First-principles data

compound & symmetry & system & expt. & theory & result \\
\hline
beta-cristobalite silica & I$\bar{4}$2d & [110], [001] shear strain component = +1.2% & unstrained SiO2 (amorphous, fused silica): thermal conductivity 1.4 W/(m K) (bulk); unstrained SiO2 (quartz, P3121): thermal conductivity 0.0621 W/(cm K) (single crystal, in the basal plane, 300 K, recommended values, high purity), thermal conductivity 9.2 W/(m K) (single crystal, along c, 298 K) & r2SCAN & lowest ω$_{opt}$(Γ) (< 0 if imaginary) 138.1 1/cm; mean κ$_{lat}$ (T = 300 K) 11.24 W/m-K; 300 K lattice thermal conductivity (LTC) transverse to the c axis 11.60 W/m-K; c-axis lattice thermal conductivity at room temperature 10.54 W/m-K; average lattice thermal conductivity of the isotopically pure crystal at room temperature 11.26 W/m-K \\
CaCu$_{2}$S$_{4}$Si & I$\bar{4}$2m & uniaxial strain ε = +0.8% along [100] & - & LDA & lowest ω$_{opt}$(Γ) (< 0 if imaginary) 53.73 1/cm \\
alpha-ThSi2-type LaGe2 & I41/amd & - & - & PET-MAD-S 1.6 (machine-learned potential) & lowest ω$_{opt}$(Γ) (< 0 if imaginary) -28.52 1/cm \\
SrZn2O3 & Immm & - & - & r2SCAN & lowest ω$_{opt}$(Γ) (< 0 if imaginary) 95.62 1/cm; ⟨ε$_{∞}$⟩ 4.145; directionally averaged long-wavelength refractive index 2.036 \\
AlCo$_{2}$Si & Fm$\bar{3}$m & - & - & LDA & lowest ω$_{opt}$(Γ) (< 0 if imaginary) 232.0 1/cm \\
GaInPSb & P2$_{1}$/m & - & - & r2SCAN & lowest ω$_{opt}$(Γ) (< 0 if imaginary) 27.54 1/cm \\
WMoIrPt & Pmmm & - & - & PBEsol & lowest ω$_{opt}$(Γ) (< 0 if imaginary) 94.32 1/cm; electron-phonon coupling parameter 0.430; electronic mean free path ℓ at room temperature 8.807 nm \\
AlGa$_{4}$In$_{2}$N$_{7}$ & Imm2 & - & - & GFN1-xTB (tight binding) & lowest ω$_{opt}$(Γ) (< 0 if imaginary) 52.12 1/cm \\
LuVO4 & Cmcm & - & - & r2SCAN & lowest ω$_{opt}$(Γ) (< 0 if imaginary) 71.33 1/cm; ⟨ε$_{∞}$⟩ 3.772; directionally averaged long-wavelength refractive index 1.942 \\
F$_{6}$SnTi & Fm$\bar{3}$m & - & - & PBEsol & lowest ω$_{opt}$(Γ) (< 0 if imaginary) -25.68 1/cm; ⟨ε$_{∞}$⟩ 2.809; directionally averaged long-wavelength refractive index 1.676; birefringence Δn (n$_{e}$ − n$_{o}$) 0.000 \\
Br$_{4}$C$_{6}$O$_{6}$Ru$_{2}$ & C2/m & external pressure of 1 GPa & - & PET-OMat-S+D3(BJ) (machine-learned potential) & lowest ω$_{opt}$(Γ) (< 0 if imaginary) 29.29 1/cm \\
Ni$_{2}$Si$_{2}$Y & I4/mmm & +2% (110) biaxial strain & - & r2SCAN & lowest ω$_{opt}$(Γ) (< 0 if imaginary) 130.1 1/cm \\